Calculated properties

According to r2SCAN with half a core hole, an O atom (of a hydroxyl; neighbours Zn at 1.96 Å (which has 4 O), Zn at 2.00 Å (5 O), In at 2.29 Å (6 O); H at 1.020 Å; 1.02 Å from the defect) at interstitial H (charge +1; as a hydroxyl; nearest metals Zn at 2.4 Å, Zn at 2.4 Å, Zn at 2.5 Å, In at 2.7 Å and Zn at 2.8 Å) in amorphous multicomponent oxide with In, Ga and Zn cations in a mole ratio of 1:1:2 (broadening width 1 eV, energies corrected to reproduce the experimental peak in ZnO) (remark: such values missed their lab check; a learned potential made the glass; includes a lasting rearrangement of the glass) has a photon energy at which the O K-edge absorption cross section first reaches 0.25 Mb of 533.20 eV, a spectral centroid Ec of the oxygen K-edge absorption in the range 528 to 548 eV of 540.37 eV, an O K-edge NEXAFS peak position (1st of 2) of 535.3 eV and a hν at the 2nd of 2 O K-edge absorption maxima of 541.2 eV.
At the r2SCAN + Landauer transport level, Mg at the Σ27 (115)[1-10] symmetric tilt grain boundary in fcc Cu (substituting for Cu, 1.0 solute atoms per nm²) (remark: this method missed its lab check on pure metals' clean boundaries; may depend on the cell's size; may not be converged; the boundary changed form in its last relaxation) shows an increase in resistance-area product over the clean boundary of 0.006 fΩ m², a specific resistance (resistance × area) of 0.128 fΩ m², an average electron reflection coefficient of 12.6 % and a G/A (Landauer) of 0.9873 ×10¹⁵ S/m².
According to LAK on r2SCAN geometries, an O atom (bonded to 2 In and 1 Ga; to 3 In and 1 Ga without the defect; 2.89 Å from the defect) at an O vacancy holding one H (charge -1; as H on metal; the missing O was bonded to 1 In and 2 Ga; nearest metals Ga at 1.7 Å, In at 2.0 Å, Ga at 3.0 Å, Ga at 3.5 Å and Ga at 3.5 Å) in amorphous InGaO_x (In/Ga = 1/1) (remark: such values missed their lab check; a learned potential made the glass; it may ionize in a larger cell; metals trap two of the electrons, and in HSE06 such forms are almost never as stable as charge +1; includes a lasting rearrangement of the glass) has a C_Q(¹⁷O) of 4.17 MHz.
At the DFT (PBEsol) level, the band of the bend of OH bonded to Si (mixed with the Si-O stretch of OH bonded to Si; the higher in wavenumber of 2 such; one mode per cell) at the reacting site before the step O-HfCl3* + tBuOH → O-HfCl2(OtBu)* + HCl (earlier: HfCl4 binds at O-H and loses Cl as HCl) on hydroxylated α-cristobalite SiO2(101) (single silanols, 4.9 OH/nm²) (lateral cell size 1.6 nm²) (remark: such values missed their lab check in r2SCAN+rVV10) shows a harmonic frequency of 908 cm-1.
At the HISS level, the oxygen vacancy near the interface between Al2O3 and In-terminated InAs(001) (in InAs, 0.2 Å from Al2O3/InAs interface 2, lower cation-terminated InAs(001) face, site coordinated by 1 Al and 2 In) (remark: one site in one model; shallow levels aren't counted; includes a wider rearrangement of the stack) shows a sole stable charge state within the InAs band gap of 2 e.
According to harmonic transition-state theory on r2SCAN+rVV10//rev-vdW-DF2, the decomposition of adsorbed Ta(CH3O)4(NH3) to adsorbed Ta(CH3O)4(NH2) and adsorbed H on the nitrogen-terminated (10-11) face of ε-TaN (remark: the same calculation in rev-vdW-DF2 missed its lab check on barriers) has a log10 of the forward rate constant in s⁻¹ at 200 °C of 4.0, a log10 of the forward rate constant in s⁻¹ at 300 °C of 5.6 and a log10 of the forward rate constant in s⁻¹ at 400 °C of 6.8.
According to DFT (PBEsol), the band of the Si-Cl stretch of Cl bonded to Si (mixed with the symmetric Mo-Si stretch of Si bonded to Cl and three Mo; one mode per cell) at the reacting site after the step SiH2Cl2 → SiH2Cl* + Cl* on adsorbate-free Mo(110) (lateral cell size 1.1 nm²) (remark: the product may have lower forms) has an average length of the stretching bonds of 2.060 Å.
According to r2SCAN+rVV10, the reaction H(surface) + 1/2 I2(g) → I(surface) + 1/2 H2(g) on Si(110), with one H on each top Si atom, after replacing 7.2 H per nm² by I (1.25 nm² cell) (remark: this method missed its lab check on metals; a rebuilt layer, which a real surface needn't reach) has an integral reaction energy at this coverage, averaged from zero coverage of -0.70 eV.
At the ωB97X-D3(BJ) level, the gas-phase reaction SiI2(CH3)(N(CH3)2) + HI → SiI3N(CH3)2 + CH4 shows an entropy change of the reaction at 298 K and 1 bar of -13.9 J/(mol K) and a ΣZPE(products) − ΣZPE(reactants) of 8.1 kJ/mol.
According to LAK on r2SCAN geometries, an O atom (neighbours Ga at 1.80 Å (which has 4 O), Ga at 1.92 Å (4 O), In at 2.21 Å (6 O); 3.4 Å from the defect) at an O vacancy holding one H (charge +1; as H on metal; the missing O was bonded to 1 In and 2 Ga; nearest metals Ga at 1.6 Å, In at 2.5 Å, Ga at 2.8 Å, Ga at 2.8 Å and In at 3.2 Å) in amorphous multicomponent oxide with In, Ga and Zn cations in a mole ratio of 2:3:1 (remark: such values missed their lab check; a learned potential made the glass; includes a lasting rearrangement of the glass; the sign means little, as η is near 1) has a C_Q(¹⁷O) of 5.56 MHz and an EFG asymmetry parameter η of 0.99.
According to r2SCAN meta-GGA, an O atom (bonded to 1 In and 2 Ga; 2.68 Å from the defect) at an O vacancy (charge 0; the missing O was bonded to 3 Ga; nearest metals Ga at 1.5 Å, Ga at 1.6 Å, Ga at 2.6 Å, Ga at 3.5 Å and Zn at 3.5 Å) in amorphous multicomponent oxide with In, Ga and Zn cations in a mole ratio of 1:4:1 (remark: such values missed their lab check; a learned potential made the glass) has a C_Q(¹⁷O) of 4.35 MHz and an EFG asymmetry parameter η of 0.75.
According to r2SCAN meta-GGA, Cd incorporated on the Sr sublattice (CdSr) in orthorhombic Ta2Bi2SrO9 (space group Cmc2_1, #36) has a Q_Bader(Cd), q = 0 of 1.37 e.
At the LC-ωPBE-D3(BJ)/SMD//B3LYP-D4 with no outer waters and a literature proton hydration energy level, the one-electron reduction of aqueous [CuF3(H2O)3] to [CuF3(H2O)]⁻ and 2 H2O (remark: the same calculation in ωB97M-V/SMD missed its lab check; the method's mean absolute error on like measurements is 0.44 V) shows an E°_red (vs. SHE) of 2.62 V.
At the r2SCAN + T-matrix and Boltzmann transport level, the N interstitial (N_i) in zinc-blende Ge0.5Si0.5 (ordered approximant, net defect charge +1 e, 1×10²⁶ defects/m³, e-ph scattering omitted) (remark: this method missed its lab check on dopants that give free carriers; rough, as its electronic state depends on the k-points; the real, disordered material conducts heat much less well) shows a lattice contribution to thermal conductivity at 300 K including boundary scattering with Lb = 20 nm of 7.77 W m-1 K-1, a lattice contribution to thermal conductivity at 300 K including boundary scattering with Lb = 100 nm of 15.5 W m-1 K-1 and a lattice contribution to thermal conductivity at 300 K including boundary scattering with Lb = 1000 nm of 24.7 W m-1 K-1.
At the PBEsol ΔSCF on r2SCAN+rVV10 geometries level, a C atom (bonded to 2 H and 2 C; one of 2 alike) of intact adsorbed butanal on hydroxylated anatase TiO2(001), with 4.7 terminal OH per nm² (coverage 0.78 per nm²) (remark: the real surface's full reconstruction is left out; at best metastable, as a reacted form is lower; a bond of the surface opens) shows a C 1s binding energy (referenced to the vacuum level of the adsorbate-free surface, calibrated to one measured line) of 290.57 eV.
At the PBEsol on HSE06 geometries level, the Zr-N pair (ZrHf–NO) in monoclinic HfO2 (charge +2, spin 1/2, on the O site with 3 Hf at a mean 2.08 Å, about C1 symmetry, nucleus: Zr with 6 O at 2.04 to 2.28 Å and 1 N at 2.15 Å, part of the defect, 2.15 Å from the atom with the most spin) (remark: the isotropic part lacks core polarization) shows a ⁹¹Zr anisotropic hyperfine coupling constant b (A∥ = a + 2b) of -1.12 MHz.
According to HSE06-D3(BJ)//r2SCAN+rVV10, the reaction Mg(dmae)* + Hdmae(g) → Mg(dmae)2* + H* (on O) (dmae = 2-dimethylaminoethoxide) at a top Mg atom (originally bonded to 5 O) on clean MgO(100) surface (lateral cell area of 1.41 nm²) (remark: not checked against measurements; a state may be metastable; crowded by its periodic images) has a ΔE_uptake of the ligand of -1.25 eV.
At the TASK level, interstitial H near the interface of Al2O3 on In0.5Ga0.5As(110) (0.1 Å into the In0.5Ga0.5As from interface 2, the lower (110) face of In0.5Ga0.5As against Al2O3, bonded to 1 As at charge +1, bonded to 1 Ga at charge -1) (remark: one site in one model; one charge is only metastable; the same calculation in HSE06 missed its lab check) shows a thermodynamic charge transition level ε(0/-1) referenced to the In0.5Ga0.5As valence band maximum of -0.09 eV.
At the rev-vdW-DF2 level, the reaction RhF5* → RhF4* + F* on Si-terminated MnP-type RhSi(011) (axes b < a < c) precovered with 7.6 F per nm² (simulation cell of 1.58 nm² in the surface plane) (remark: this method missed its lab check on clean surfaces' barriers; the surface itself rearranges; the layer rearranges into a higher form than its reference, and a lower one may exist; the search may have missed a lower arrangement of the layer; the clean surface's value is doubtful) shows a change in transition-state energy from the clean surface, with both energies relative to the gas of 2.84 eV.
At the HSE06 on r2SCAN geometries level, an O atom (bonded to 2 Ga and 1 Zn; 2.76 Å from the defect) at an O vacancy (charge +2; the missing O was bonded to 3 Ga and 1 Zn; nearest metals Zn at 2.3 Å, Ga at 2.4 Å, Ga at 2.5 Å, Ga at 2.6 Å and Ga at 3.2 Å) in amorphous GaZnO_x (Ga/Zn = 5/1) (remark: such values missed their lab check; a learned potential made the glass; includes a lasting rearrangement of the glass) shows a C_Q(¹⁷O) of 6.04 MHz.
At the PBE0-D3(BJ)//ωB97X-D3(BJ) level, the gas-phase dissociative ionization e⁻ + Pt(MeCp)HMe2 → Pt(MeCp)HMe⁺ + CH3 + 2 e⁻ (remark: not checked against measurements) shows a 0 K thermochemical threshold energy of 9.11 eV.
At the PBEsol ΔSCF on r2SCAN+rVV10 geometries level, a C atom (in C4H10AlO; bonded to 3 H and Al) of the adsorbed product of the step AlMe2(OiPr) → AlMe(OiPr)* + Me* on clean TiN(100) surface (adsorbed at an areal density of 0.86/nm²) (remark: not checked against measurements; the program warned about the relaxation's electronic state; the product may have lower forms; the hole is probably overscreened in this small cell) shows a C 1s core-level shift vs. C bonded to 3 H and Al in gaseous AlMe2(OiPr) (adsorbate-free surface work function added) of -2.05 eV.
According to HSE06 hybrid DFT, the Mg-La pair (MgHf–LaHf) in ordered Hf0.5Zr0.5O2 (space group Pc, #7) (polar orthorhombic phase, Hf and Zr in alternate (001) planes, charge 0, spin 1/2, about C1 symmetry, nucleus: O with 2 Hf at 2.08 to 2.14 Å, 1 O at 2.15 Å and 1 Zr at 2.22 Å, 2.15 Å from the atom with the most spin) (remark: a lower, rearranged state exists) has a smallest-magnitude principal value of the ¹⁷O hyperfine tensor of -2.89 MHz, an intermediate-magnitude principal value of the ¹⁷O hyperfine tensor of -3.42 MHz, a ¹⁷O principal hyperfine coupling constant (largest in magnitude) of -182 MHz and an A_iso^core(¹⁷O) of 51.1 MHz.
At the HSE06 (relaxed in HSE06) + transition-state theory with r2SCAN prefactors level, an O vacancy in amorphous In-Ga-Zn oxide (In:Ga:Zn = 3:1:1) (remark: a learned potential made the glass; not checked against measurements) shows a standard deviation across samples of the Arrhenius activation energy of defect diffusion, charge state +2, 100 to 400 °C of 0.28 eV.